First-principles data

With DFT-r2SCAN, we obtain for a boron interstitial in Mo3Al (space group Pm-3n) (most stable site, B next to 5 Mo and 2 Al) (remark: rough, from a coarse k-mesh) a defect relaxation volume of 10.6 Å³. With DFT-r2SCAN, we obtain for a chlorine interstitial in PtAl2 (space group Fm-3m) (most stable site, Cl takes a site of Pt and pushes that atom out, Cl next to 8 Al, host Pt displaced off the lattice sites) (remark: rough, from a coarse k-mesh) a defect relaxation volume of 18.4 Å³. With DD-r2SCAN, we obtain for B on C's site next to S on C's site in C (space group Fd-3m) (in its lowest form at each charge) a charge-state -1 relaxation volume, Fermi level pinned to the valence band edge of 10.2 Å³, a relaxation volume of the defect with charge -1, electron chemical potential at the CBM of 9.4 Å³, a min. slope of formation energy vs. (001) biaxial tensile strain across orientational variants of the defect, q = -1, E_F = VBM of -840 meV/%, a largest (most positive) strain derivative of the formation energy among defect orientations, (001) biaxial tension, charge state -1, Fermi level at the valence band maximum of -383 meV/%, a lowest slope of formation energy vs. tensile strain among defect orientations, uniaxial stress along [110], charge -1, Fermi level at the valence band maximum of -671 meV/% and a strain coefficient of the formation energy (tension positive) for uniaxial loading along [110] with free lateral relaxation, most positive over orientations, charge -1, Fermi level at E_V of -160 meV/%. With DFT-r2SCAN, we obtain for an arsenic vacancy defect next to silicon incorporated on the arsenic sublattice in GaAs (in its lowest form at each charge) a charge-state +2 relaxation volume, Fermi level pinned to the valence band edge of 20.6 Å³, a relaxation volume of the defect with charge +2, electron chemical potential at the CBM of 56.1 Å³, a min. slope of formation energy vs. (001) biaxial tensile strain across orientational variants of the defect, q = +2, E_F = VBM of -114 meV/%, a largest (most positive) strain derivative of the formation energy among defect orientations, (001) biaxial tension, charge state +2, Fermi level at the valence band maximum of -92 meV/%, a lowest slope of formation energy vs. tensile strain among defect orientations, uniaxial stress along [110], charge +2, Fermi level at the valence band maximum of -58 meV/% and a strain coefficient of the formation energy (tension positive) for uniaxial loading along [110] with free lateral relaxation, most positive over orientations, charge +2, Fermi level at E_V of -39 meV/%. Calculations on an antimony interstitial in InP (in the lowest form on its migration path) with DFT-PBEsol (remark: a rival form or path lies close; the same calculation in r2SCAN missed its lab check) yield a charge-state +3 relaxation volume, Fermi level pinned to the valence band edge of 40.8 Å³ and a relaxation volume of the defect with charge +3, electron chemical potential at the CBM of 79.3 Å³. With DFT-r2SCAN, we obtain for C on O's site next to Ca on Zr's site in monoclinic ZrO2 (space group P21/c) (in its lowest form at each charge) (remark: not checked against measurements) a charge-state +4 relaxation volume, Fermi level pinned to the valence band edge of 16.5 Å³, a relaxation volume of the defect with charge +4, electron chemical potential at the CBM of 17.0 Å³, a dE_f/dε_∥ ((001) biaxial strain, tension positive, charge state +4, E_F = E_VBM) of -183 meV/% and a strain derivative of the defect formation energy under uniaxial tension along [100], charge state +4, Fermi level at the VBM of -70 meV/%. With DD-r2SCAN, we obtain for nitrogen incorporated on the oxygen sublattice next to aluminum incorporated on the magnesium sublattice in MgO (in its lowest form at each charge) (remark: not checked against measurements) a relaxation volume in charge state 0 of -0.9 Å³, a lower bound over defect orientations of the formation energy change per unit tensile biaxial strain in the (001) plane, defect charge 0 of 7 meV/%, a maximum dE_f/dε over defect orientations for biaxial tensile strain in the (001) plane, charge state 0 of 17 meV/%, a rate of change of the formation energy with uniaxial-stress tensile strain along [110], q = 0, lowest value over orientations of 3 meV/% and a highest slope of formation energy vs. tensile strain among defect orientations, uniaxial stress along [110], charge 0 of 8 meV/%. With DD-r2SCAN, we obtain for phosphorus incorporated on the silicon sublattice next to aluminum incorporated on the silicon sublattice in sinoite (Si2N2O) (in its lowest form at each charge) (remark: the pair may not be bound; not checked against measurements) a charge-state -2 relaxation volume, Fermi level pinned to the valence band edge of 16.5 Å³, a relaxation volume of the defect with charge -2, electron chemical potential at the CBM of -3.8 Å³, a dE_f/dε_∥ ((001) biaxial strain, tension positive, charge state -2, E_F = E_VBM) of -306 meV/% and a strain derivative of the defect formation energy under uniaxial tension along [100], charge state -2, Fermi level at the VBM of -92 meV/%.